Calculated properties

Ag2GeTe3 in Cc | r²SCAN+rVV10 | crystal density: 6.09 g cm⁻³ | signed distance to the hull of all other phases (positive above): 13 meV per atom | cohesive energy per atom: 3.04 eV atom⁻¹
Cs₂MnPdCl₆ in I4/mmm, #139 | PBE+U | crystal density: 3.52 g cm⁻³
Au₂InBi in P6̄m2, #187 | r²SCAN | crystal density: 12.37 g cm⁻³ | cohesive energy per atom: 3.02 eV atom⁻¹ | DOS(EF): 0.34 per eV per atom
AcMn₂As₂ in I4/mmm, #139 | r²SCAN | crystal density: 7.47 g cm⁻³ | signed distance to the hull of all other phases (positive above): -6 meV per atom | cohesive energy per atom: 4.08 eV atom⁻¹ | DOS(EF): 0.41 per eV per atom